First-principles data

BeZnGe2N4 (space group Pmn21, #31) / DFT-HSE06 / assured conduction-band density of states effective mass at the HSE06 level 0.28 m0 / HSE06 minimum same-k energy spacing from the lowest conduction band to the next near the conduction band minimum (up to 5 eV) 1.55 eV
BeZnSi2N4 (space group Pmn21, #31) / DFT-HSE06 / assured conduction-band density of states effective mass at the HSE06 level 0.44 m0 / HSE06 minimum same-k energy spacing from the lowest conduction band to the next near the conduction band minimum (up to 5 eV) 0.82 eV